a single Ti adatom at a close-packed step on vicinal Ni(100) was studied in transition-state theory on r2SCAN+rVV10 with RPBE's prefactor (remark: this method missed its lab check on barriers; the prefactor is assumed, and may be tenfold off), where its step-down rate per path via exchange with a step-edge atom at 25 °C equals 510 s⁻¹, its step-down rate per path via exchange with a step-edge atom at 100 °C equals 47000 s⁻¹, its step-down rate per path via exchange with a step-edge atom at 250 °C equals 8.1e+06 s⁻¹ and its step-down rate per path via exchange with a step-edge atom at 400 °C equals 1.4e+08 s⁻¹.

Within transition-state theory on RPBE with r2SCAN+rVV10's prefactor, a lone Cr adatom at a square-microfaceted A step on Ag(111) (remark: the same calculation in r2SCAN+rVV10 missed its lab check on barriers; the prefactor is assumed, and may be tenfold off) is found to have a step-down rate per path via exchange with a step-edge atom at 25 °C of 4.6e+08 s⁻¹, a step-down rate per path via exchange with a step-edge atom at 100 °C of 2.3e+09 s⁻¹, a step-down rate per path via exchange with a step-edge atom at 250 °C of 1.5e+10 s⁻¹ and a step-down rate per path via exchange with a step-edge atom at 400 °C of 4.2e+10 s⁻¹.

a single Ru adatom at a B step (with a triangular microfacet) of fcc Co(111) was studied in transition-state theory on r2SCAN+rVV10 with RPBE's prefactor (remark: this method missed its lab check on barriers; the prefactor is assumed, and may be tenfold off; only a scale, as the barrier is under 3 kT), where its step-down rate per path via exchange with a step-edge atom at 400 °C equals 1.1e+11 s⁻¹.

Within transition-state theory on r2SCAN+rVV10, a single Sb adatom at a close-packed step of Pt(100) (remark: this method missed its lab check on barriers; the program warned about an electronic state; the prefactor is assumed, and may be tenfold off) is found to have a step-down rate per path via exchange with a step-edge atom at 25 °C of 1.4e-11 s⁻¹, a step-down rate per path via exchange with a step-edge atom at 100 °C of 6.5e-07 s⁻¹, a step-down rate per path via exchange with a step-edge atom at 250 °C of 0.14 s⁻¹ and a step-down rate per path via exchange with a step-edge atom at 400 °C of 130 s⁻¹.

Within transition-state theory on RPBE with PBEsol's prefactor, a single Fe adatom at a close-packed step of Nb(110) (remark: the same calculation in r2SCAN+rVV10 missed its lab check on barriers; the adatom is metastable, as it's lower once it enters or rearranges the surface; the slab's magnetism may be an artefact; the prefactor is assumed, and may be tenfold off) is found to have a step-down rate per path via exchange with a step-edge atom at 25 °C of 2.1e+06 s⁻¹, a step-down rate per path via exchange with a step-edge atom at 100 °C of 3.3e+07 s⁻¹, a step-down rate per path via exchange with a step-edge atom at 250 °C of 7.7e+08 s⁻¹ and a step-down rate per path via exchange with a step-edge atom at 400 °C of 4.4e+09 s⁻¹.

Within transition-state theory on RPBE with r2SCAN+rVV10's prefactor, isolated In(ads) at step B (triangular microfacet) of Zn(0001) (remark: the same calculation in r2SCAN+rVV10 missed its lab check on barriers; the prefactor is assumed, and may be tenfold off) is found to have a step-down rate per path via exchange with a step-edge atom at 25 °C of 1.1e+09 s⁻¹, a step-down rate per path via exchange with a step-edge atom at 100 °C of 4.2e+09 s⁻¹ and a step-down rate per path via exchange with a step-edge atom at 250 °C of 2e+10 s⁻¹.

a single Bi adatom at a close-packed step on vicinal Cu(100) was studied in transition-state theory on r2SCAN+rVV10 (remark: this method missed its lab check on barriers; the prefactor is assumed, and may be tenfold off), where its step-down rate per path via exchange with a step-edge atom at 25 °C equals 160 s⁻¹, its step-down rate per path via exchange with a step-edge atom at 100 °C equals 16000 s⁻¹, its step-down rate per path via exchange with a step-edge atom at 250 °C equals 3.3e+06 s⁻¹ and its step-down rate per path via exchange with a step-edge atom at 400 °C equals 6.1e+07 s⁻¹.

isolated Bi(ads) at step B (triangular microfacet) of Au(111) was studied in transition-state theory on r2SCAN+rVV10 (remark: this method missed its lab check on barriers; the prefactor is assumed, and may be tenfold off), where its step-down rate per path via exchange with a step-edge atom at 25 °C equals 2.6e+09 s⁻¹, its step-down rate per path via exchange with a step-edge atom at 100 °C equals 9.6e+09 s⁻¹ and its step-down rate per path via exchange with a step-edge atom at 250 °C equals 4.2e+10 s⁻¹.

isolated Mo(ads) at step B (triangular microfacet) of Re(0001) was studied in transition-state theory on PBEsol with r2SCAN+rVV10's prefactor (remark: the same calculation in r2SCAN+rVV10 missed its lab check on barriers; the prefactor is assumed, and may be tenfold off), where its step-down rate per path via exchange with a step-edge atom at 25 °C equals 0.0011 s⁻¹, its step-down rate per path via exchange with a step-edge atom at 100 °C equals 1.3 s⁻¹, its step-down rate per path via exchange with a step-edge atom at 250 °C equals 4300 s⁻¹ and its step-down rate per path via exchange with a step-edge atom at 400 °C equals 390000 s⁻¹.

a lone Hf adatom at a square-microfaceted A step on Ir(111) was studied in transition-state theory on r2SCAN+rVV10 (remark: this method missed its lab check on barriers; the prefactor is assumed, and may be tenfold off), where its step-down rate per path via exchange with a step-edge atom at 25 °C equals 0.58 s⁻¹, its step-down rate per path via exchange with a step-edge atom at 100 °C equals 200 s⁻¹, its step-down rate per path via exchange with a step-edge atom at 250 °C equals 150000 s⁻¹ and its step-down rate per path via exchange with a step-edge atom at 400 °C equals 5.8e+06 s⁻¹.

Within transition-state theory on PBEsol, a single Ta adatom at a close-packed step on vicinal Rh(100) (remark: the same calculation in r2SCAN+rVV10 missed its lab check on barriers; the prefactor is assumed, and may be tenfold off) is found to have a step-down rate per path via exchange with a step-edge atom at 25 °C of 0.069 s⁻¹, a step-down rate per path via exchange with a step-edge atom at 100 °C of 35 s⁻¹, a step-down rate per path via exchange with a step-edge atom at 250 °C of 43000 s⁻¹ and a step-down rate per path via exchange with a step-edge atom at 400 °C of 2.2e+06 s⁻¹.

Within transition-state theory on r2SCAN+rVV10 with PBEsol's prefactor, isolated Co(ads) at step B (triangular microfacet) of Ru(0001) (remark: this method missed its lab check on barriers; the program warned about an electronic state; the slab's magnetism may be an artefact; the prefactor is assumed, and may be tenfold off) is found to have a step-down rate per path via exchange with a step-edge atom at 25 °C of 0.14 s⁻¹, a step-down rate per path via exchange with a step-edge atom at 100 °C of 68 s⁻¹, a step-down rate per path via exchange with a step-edge atom at 250 °C of 80000 s⁻¹ and a step-down rate per path via exchange with a step-edge atom at 400 °C of 4e+06 s⁻¹.

Within transition-state theory on r2SCAN+rVV10, Al/Al(111), single adatom at an A-type step with alternating Al and Zn edge atoms (remark: this method missed its lab check on barriers; the adatom is metastable, as it's lower once it enters or rearranges the surface; the added element's arrangement is assumed; the prefactor is assumed, and may be tenfold off; only a scale, as the barrier is under 3 kT) is found to have a step-down rate per path via exchange with a step-edge atom at 25 °C of 3e+12 s⁻¹, a step-down rate per path via exchange with a step-edge atom at 100 °C of 3e+12 s⁻¹, a step-down rate per path via exchange with a step-edge atom at 250 °C of 2.9e+12 s⁻¹ and a step-down rate per path via exchange with a step-edge atom at 400 °C of 2.9e+12 s⁻¹.